Q: What does r2SCAN give for Y₂Ir₄AlGe₃ (space group #115)?
A: The unscreened free-carrier plasma energy ħω_p is 3.95 eV, the lowest principal unscreened plasma frequency is 2.95 eV, the lowest plasmon energy is 19.12 eV, the total solar absorptance of an opaque surface is 45 %, the daylight transmittance of a 10 nm film is 28 % and the bandwidth of hyperbolic dispersion is 0.00 eV.